Computed values

* N_O near the a-Al2O3/a-In3GaZn2O8 interface, layer: amorphous In3GaZn2O8, distance from interface 1: 0.1 Å, bonded atoms: 1 Al + 1 Ga + 1 In: HISS (remark: one site in one model; a metastable level in HSE06; the glass itself may hold the carrier; includes a wider rearrangement of the stack; not converged with the cell's size; its depth differs with its charge; the same calculation in HSE06 missed its lab check) transition level above valence band of amorphous In3GaZn2O8 (+2/+1) 3.13 eV
* Zn_Hf near the a-HfO2/a-In3GaZn2O8 interface, d = 2.0 Å from interface 1 into a-HfO2, local coordination 8 × O: HISS (remark: one site in one model; includes a wider rearrangement of the stack; involves a charge at which the stack's own anions bond to each other; not converged with the cell's size; the same calculation in HSE06 missed its lab check) transition level above valence band of amorphous In3GaZn2O8 (+2/0) 1.74 eV, transition level above valence band of amorphous In3GaZn2O8 (0/-2) 2.03 eV